Calculated properties

- CdZn5STe4Se (Cm, monoclinic): HSE06 ω_max(Γ) of the simulation cell 290.2 cm⁻¹, ΔH_mix relative to CdZn5SSe5 (Cm) and CdZn5STe5 (Cm) 10.54 meV atom⁻¹
- Ra3Sr2CaSe3Te3 (Cm, monoclinic): HSE06 calculated Eg 2.6 eV
- Ta3CN2 (P-62m, hexagonal): HSE06 (remark: doubtful: it includes the strain energy of another functional's geometry) formation energy per atom -1.0 eV/atom
- Zn2SnSiN4 (I-4, tetragonal), +1% (001) biaxial strain: r2SCAN strain perpendicular to the (001) plane -1.155 %